We ran DFT-r2SCAN on GaBr2 (Cm) and found that its electron effective mass m* is 0.75 m_0. When Na3InCl6 (R3) is calculated with SCAN, the electron effective mass m* is 0.70 m_0. We ran DFT-r2SCAN on NaAlSiS4 (I-4) (remark: doubtful) and found that its electron effective mass m* is 1.06 m_0. When CsMgIrCl6 (P312) is calculated with LDA+SOC (remark: doubtful), the electron effective mass m* is 2.66 m_0. When Mg2Hg2SSe3 (P3m1) is calculated with GLLB-SC, the electron effective mass m* is 0.10 m_0. We ran DFT-PBEsol on LiYTi2O6 (R3) (same cell size and shape as LiScTi2O6) (remark: doubtful) and found that its electron effective mass m* is 2.36 m_0. We ran DFT-PBEsol on IrSbP (P2_1/c) (-0.8% isotropic strain within the (001) plane) (remark: doubtful) and found that its electron effective mass m* is 0.47 m_0. When SrSnN2O8 (C2/m) is calculated with DFT-HSE06, the electron effective mass m* is 0.69 m_0. We ran DFT-r2SCAN on Cu6SnMoS8 (F-43m) (+1.8% [110]/[001] shear strain) and found that its electron effective mass m* is 0.22 m_0. When C5FeS5 (C2/c) is calculated with r2SCAN+rVV10 (remark: doubtful), the electron effective mass m* is 2.96 m_0. We ran rVV10 on C3H3BrN2O3 (P2_1/m) (+0.5% isotropic strain within the (001) plane) and found that its electron effective mass m* is 4.27 m_0. We ran DFT-r2SCAN on Cl (Cmce) and found that its electron effective mass m* is 3.52 m_0. We ran rSCAN on MgPb3S4 (C2/m) and found that its electron effective mass m* is 0.27 m_0. When Zn5S3Se2 (R3m) (-0.75% [0001] uniaxial strain) is calculated with vdW-DF2, the electron effective mass m* is 0.12 m_0. When CO2 (P4_2/mnm) is calculated with r2SCAN+D3(BJ), the electron effective mass m* is 0.70 m_0. We ran DFT-HSE06 on Na2ZnSiSe4 (I-4) and found that its electron effective mass m* is 0.24 m_0. When LuBiC3N6 (R3) (+1% biaxial strain in the (0001) plane) is calculated with HLE16, the electron effective mass m* is 1.26 m_0. When Zr2N2Te (Immm) (+1% isotropic strain within the (001) plane) is calculated with DFT-PBEsol (remark: doubtful: the gap is so narrow that the bands may be inverted), the electron effective mass m* is 0.28 m_0. We ran rVV10 on C16H4Cl4N4 (P-1) and found that its electron effective mass m* is 4.02 m_0. When InSbF6 (C2/m) (+3% [100] uniaxial strain) is calculated with DFT-r2SCAN (remark: doubtful), the electron effective mass m* is 0.58 m_0. We ran DFT (LDA) on CS2 (Cmce) (remark: doubtful: it relaxed to a cell whose proportions differ from the given one's by over 8%) and found that its electron effective mass m* is 0.61 m_0. We ran DFT (LDA) on C6H8O4 (P-1) (remark: doubtful) and found that its electron effective mass m* is 3.53 m_0. When K2CdSiSe4 (I-42m) is calculated with DFT-PBEsol, the electron effective mass m* is 0.22 m_0. When CsCl-type BaS (at p = 3 GPa) is calculated with HLE17, the electron effective mass m* is 0.45 m_0. We ran LAK on InAlB2N4 (I-42m) and found that its electron effective mass m* is 0.33 m_0. When K2PdSe2 (Cmc2_1) is calculated with DFT-r2SCAN, the electron effective mass m* is 0.66 m_0. When MgCu2SiS4 (I-42m) is calculated with DFT (LDA), the electron effective mass m* is 0.26 m_0. We ran DFT-PBEsol on HgMg4Se2Te3 (R3m) (+1.6% [11-20] uniaxial strain, lateral dimensions fixed) and found that its electron effective mass m* is 0.10 m_0. We ran DFT (LDA) on chalcopyrite MgGeAs2 (+2.4% (100) biaxial strain, out-of-plane dimension fixed) and found that its electron effective mass m* is 0.04 m_0. When Ag2ZnSiSe2Te2 (C2) is calculated with DFT-r2SCAN, the electron effective mass m* is 0.11 m_0. When CdSbS2Cl (C2/m) is calculated with HSE12, the electron effective mass m* is 0.38 m_0. We ran DFT-PBEsol on Pb2Mg4SSe5 (P3m1) (same cell size and shape as Pb2Cd4SSe5) and found that its electron effective mass m* is 0.80 m_0.